Ca₅Pt₄ (space group C2/m) by r²SCAN → formation energy -0.91 eV/atom
C12H23NO4 (space group Cc) by r2SCAN+rVV10 → formation energy -0.37 eV/atom
TlMoO₂(PO₄) (space group Fddd) by r²SCAN → formation energy -2.07 eV/atom
CoIr₅Ga₄ (space group P4/mmm) by r²SCAN → formation energy -0.33 eV/atom